Computed values

Within r²SCAN+rVV10, with independent particles, SrRhBi2 [Cmcm, #63] is found to have an extinction coefficient κ of the film at a wavelength of 193 nm of 2.04, an optical constant n of the film at a wavelength of 193 nm of 1.27 and a thickness giving an optical density (OD) of 3 at a wavelength of 193 nm of 54 nm.
Within r²SCAN, with independent particles, WMoB [Fmmm] is found to have an extinction coefficient κ of the film at a wavelength of 193 nm of 2.64, an optical constant n of the film at a wavelength of 193 nm of 2.12 and a thickness giving an optical density (OD) of 3 at a wavelength of 193 nm of 40 nm.
La2C [R-3m] was studied in r²SCAN, with independent particles, where its extinction coefficient κ of the film at a wavelength of 193 nm equals 1.72, its optical constant n of the film at a wavelength of 193 nm equals 1.32 and its thickness giving an optical density (OD) of 3 at a wavelength of 193 nm equals 64 nm.
Within r²SCAN, with independent particles, face-centered cubic Co is found to have an extinction coefficient κ of the film at a wavelength of 193 nm of 1.54 and an optical constant n of the film at a wavelength of 193 nm of 1.32.
Ca3Ga2O6 [P21] was studied in r²SCAN with the gap of HSE06, with independent particles, where its extinction coefficient κ of the film at a wavelength of 193 nm equals 0.28 and its optical constant n of the film at a wavelength of 193 nm equals 2.07.
Within r²SCAN, with independent particles, Sr5Si2P [I4/mcm] is found to have an extinction coefficient κ of the film at a wavelength of 193 nm of 1.57 and an optical constant n of the film at a wavelength of 193 nm of 1.13.
Within r²SCAN, with independent particles, In5Te [Cm] is found to have an extinction coefficient κ of the film at a wavelength of 193 nm of 1.77 and an optical constant n of the film at a wavelength of 193 nm of 0.52.
Within r²SCAN with the gap of HSE06, with independent particles, Zn2SiS4 [I-4] is found to have an extinction coefficient κ of the film at a wavelength of 193 nm of 1.60 and an optical constant n of the film at a wavelength of 193 nm of 2.97.
Sc3Ir2 [P-3m1, #164] was studied in r²SCAN, with independent particles, where its extinction coefficient κ of the film at a wavelength of 193 nm equals 2.36 and its optical constant n of the film at a wavelength of 193 nm equals 1.23.
La2PtCu3 [Imm2, #44] was studied in r²SCAN, with independent particles, where its extinction coefficient κ of the film at a wavelength of 193 nm equals 1.86 and its optical constant n of the film at a wavelength of 193 nm equals 1.17.
Within r²SCAN, with independent particles, AgZnGa [P3m1] is found to have an extinction coefficient κ of the film at a wavelength of 193 nm of 1.69 and an optical constant n of the film at a wavelength of 193 nm of 0.60.
Ta2NiAs [P21/m] was studied in r²SCAN+rVV10, with independent particles, where its extinction coefficient κ of the film at a wavelength of 193 nm equals 2.41 and its optical constant n of the film at a wavelength of 193 nm equals 2.03.
Within r²SCAN, with independent particles, Hf2ZnAl3 [R-3m, #166] is found to have an extinction coefficient κ of the film at a wavelength of 193 nm of 2.61, an optical constant n of the film at a wavelength of 193 nm of 1.38 and a thickness giving an optical density (OD) of 3 at a wavelength of 193 nm of 42 nm.
Within r²SCAN+rVV10 with the gap of HSE06, with independent particles, MgGa2SiN4 [I-42m, #121] is found to have an extinction coefficient κ of the film at a wavelength of 193 nm of 0.43 and an optical constant n of the film at a wavelength of 193 nm of 2.71.
Gd3Pd4Si4 [Immm, #71] was studied in r²SCAN, with independent particles, where its extinction coefficient κ of the film at a wavelength of 193 nm equals 1.84, its optical constant n of the film at a wavelength of 193 nm equals 1.60 and its thickness giving an optical density (OD) of 3 at a wavelength of 193 nm equals 59 nm.
Pa3Ru9B2 [P-3m1] was studied in r²SCAN, with independent particles, where its extinction coefficient κ of the film at a wavelength of 193 nm equals 2.72 and its optical constant n of the film at a wavelength of 193 nm equals 1.57.